Calculated properties

compound; space group; theory; result
Sr2PdCuP2; #187; r²SCAN; "⟨q_Bader⟩(Sr) 1.43 e; ⟨q_Bader⟩(Pd) -0.56 e; ⟨q_Bader⟩(Cu) -0.05 e; ⟨q_Bader⟩(P) -1.12 e"
KLiBaF4; #63; r²SCAN; "⟨q_Bader⟩(K) 0.88 e; ⟨q_Bader⟩(Li) 0.91 e; ⟨q_Bader⟩(Ba) 1.70 e; ⟨q_Bader⟩(F) -0.87 e"
SrPd4Bi12; #204; r²SCAN+rVV10; "⟨q_Bader⟩(Sr) 1.39 e; ⟨q_Bader⟩(Pd) -0.55 e; ⟨q_Bader⟩(Bi) 0.07 e"
Pd3Pt6Ag; P-3m1; r²SCAN; "⟨q_Bader⟩(Pd) 0.11 e; ⟨q_Bader⟩(Pt) -0.09 e; ⟨q_Bader⟩(Ag) 0.22 e"
Sr2GeTe4; #11; r²SCAN+rVV10; "⟨q_Bader⟩(Sr) 1.51 e; ⟨q_Bader⟩(Ge) 0.45 e; ⟨q_Bader⟩(Te) -0.87 e"
Y3RhAg2; #164; r²SCAN; "⟨q_Bader⟩(Y) 1.60 e; ⟨q_Bader⟩(Rh) -2.08 e; ⟨q_Bader⟩(Ag) -1.36 e"
KTlZrF6; #163; r²SCAN; "⟨q_Bader⟩(K) 0.91 e; ⟨q_Bader⟩(Tl) 0.92 e; ⟨q_Bader⟩(Zr) 2.86 e; ⟨q_Bader⟩(F) -0.78 e"
YNi2Ge; R-3m; r²SCAN; "⟨q_Bader⟩(Y) 1.71 e; ⟨q_Bader⟩(Ni) -0.65 e; ⟨q_Bader⟩(Ge) -0.41 e"